| formula | space group | system | method | result |
|---|---|---|---|---|
| orthorhombic titanium orthosilicate (TiSiO4) | Cmmm | -2.25% (010) biaxial strain | GLLB-SC | theoretical minimum direct energy gap 2.983 eV |
| Pb2SSe | - | 2D form, isotropic in-plane strain of +1% | PBEsol | IP 4.40 eV |